Simulation summary

Q: What does r2SCAN+rVV10 shifted to the HSE06 gap give for K2PaCl6 (No. 12)?
A: The onset of direct absorption at 1 per μm is 4.69 eV, the computed onset above band gap is 1.28 eV, the onset of direct absorption at 10 per μm is 4.86 eV, the direct absorption at 589 nm is 0.00 per μm and the efficiency of an ideal solar cell 0.5 μm thick by direct absorption is 0.1 %.